Compound; Space group; Case; Functional; Computed smallest valence-to-conduction band gap at the same k-point [eV]
rhombohedral aluminium carbide; R-3m; -1% strain applied along the [1-100] axis; r²SCAN; 2.369